crystal, space group, method, remark, result
ordered Sn₀.₇₅Si₀.₂₅O₂, C2, r2SCAN, -, maximum zone-centre phonon frequency ω_max of the modelled cell 985.5 cm⁻¹; alloy formation enthalpy from the I4̄ parent compounds SnO₂ and SiO₂ 7.482 meV/atom
Mn₂Al₃, I4/mmm, PET-OMat-S (machine-learned potential), -, maximum zone-centre phonon frequency ω_max of the modelled cell 379.0 cm⁻¹
HgZnCd2SSe3, Cm, HSE06, -, maximum zone-centre phonon frequency ω_max of the modelled cell 286.5 cm⁻¹; alloy formation enthalpy from the Cm parent compounds HgZn₃SSe₃ and HgCd₃SSe₃ 2.715 meV/atom
K3RbBeP2, R3m, r2SCAN, -, maximum zone-centre phonon frequency ω_max of the modelled cell 867.9 cm⁻¹; alloy formation enthalpy from the R3̄m parent compounds Rb₄BeP₂ and K₄BeP₂ 6.085 meV/atom
CaTlInBrCl₃, Cm, r2SCAN, -, maximum zone-centre phonon frequency ω_max of the modelled cell 244.5 cm⁻¹; alloy formation enthalpy from the Cm parent compounds CaTlInBr₄ and CaTlInCl₄ 5.619 meV/atom
CsNbF₃, Pm3̄m, HSE06, "doubtful: the cells may be in different spin or electronic states, so their differences needn't come from the stated change", maximum zone-centre phonon frequency ω_max of the modelled cell 412.5 cm⁻¹
Ir₂PbGe, P6̄m2, HSE06, -, maximum zone-centre phonon frequency ω_max of the modelled cell 216.4 cm⁻¹; alloy formation enthalpy from the P63/mmc parent compounds IrPb and IrGe 67.68 meV/atom
Pd₂AgAu, P2/m, EAM (force field), -, maximum zone-centre phonon frequency ω_max of the modelled cell 199.6 cm⁻¹; alloy formation enthalpy from the R3̄m parent compounds PdAg and PdAu -4.054 meV/atom
KGaTe₂, I4/mcm, HSE06, -, maximum zone-centre phonon frequency ω_max of the modelled cell 229.9 cm⁻¹
ordered CuIn₀.₅Al₀.₅Se₁.₅S₀.₅, P1, HSE06, -, maximum zone-centre phonon frequency ω_max of the modelled cell 407.3 cm⁻¹; alloy formation enthalpy from the I4̄ parent compounds Cu₂InAlS₄ and Cu₂InAlSe₄ 3.555 meV/atom
ordered Ba₂Si₀.₅Ge₀.₅Te₄, Pm, PET-OMat-S (machine-learned potential), -, maximum zone-centre phonon frequency ω_max of the modelled cell 345.4 cm⁻¹; alloy formation enthalpy from the P21/m parent compounds Ba₂SiTe₄ and Ba₂GeTe₄ 0.326 meV/atom
BaSrO4, Amm2, r2SCAN, -, maximum zone-centre phonon frequency ω_max of the modelled cell 922.1 cm⁻¹
Cd4SeS3, P-43m, r2SCAN, -, maximum zone-centre phonon frequency ω_max of the modelled cell 277.4 cm⁻¹; alloy formation enthalpy from the F4̄3m parent compounds CdS and CdSe 4.439 meV/atom
rhombohedral AlF₃, -, r2SCAN+D3(BJ)-ATM, -, maximum zone-centre phonon frequency ω_max of the modelled cell 700.1 cm⁻¹
Pb₂CdSeSTe, Cm, MACE-MPA-0 (machine-learned potential), -, maximum zone-centre phonon frequency ω_max of the modelled cell 204.3 cm⁻¹; alloy formation enthalpy from the P3m1 parent compounds Pb₂CdSe₂Te and Pb₂CdS₂Te 0.645 meV/atom
ordered PbSe₁.₅S₀.₅, Fmm2, PET-MAD-S 1.6 (machine-learned potential), -, maximum zone-centre phonon frequency ω_max of the modelled cell 338.0 cm⁻¹
ordered Si₀.₅Ge₀.₅SSe, P1, PET-OMat-S (machine-learned potential), -, maximum zone-centre phonon frequency ω_max of the modelled cell 506.3 cm⁻¹; alloy formation enthalpy from the Cc parent compounds GeSSe and SiSSe -4.688 meV/atom
BaAg₂O₂, I4₁/amd, MACE-MPA-0 (machine-learned potential), -, maximum zone-centre phonon frequency ω_max of the modelled cell 492.5 cm⁻¹
HgMoO4, C2/c, r2SCAN+D3(BJ), -, maximum zone-centre phonon frequency ω_max of the modelled cell 930.5 cm⁻¹
HgCd₂TeSe₂, Cm, PBEsol, -, maximum zone-centre phonon frequency ω_max of the modelled cell 185.1 cm⁻¹
LiHfSe₂, P3̄m1, PET-OMAD-S (machine-learned potential), -, maximum zone-centre phonon frequency ω_max of the modelled cell 315.7 cm⁻¹
LiFeCl4, Cmmm, r2SCAN, doubtful: it relaxed to a cell whose proportions differ from the given one's by over 8%, maximum zone-centre phonon frequency ω_max of the modelled cell 352.8 cm⁻¹; largest local spin magnetic moment μ_spin 4.023 μ_B
GaAlInBP4, Pm, r2SCAN, -, maximum zone-centre phonon frequency ω_max of the modelled cell 667.0 cm⁻¹; alloy formation enthalpy from the Pm parent compounds GaAl₂BP₄ and GaIn₂BP₄ -7.331 meV/atom
Rb2ZrClI4Br, I4mm, PBEsol, -, maximum zone-centre phonon frequency ω_max of the modelled cell 315.2 cm⁻¹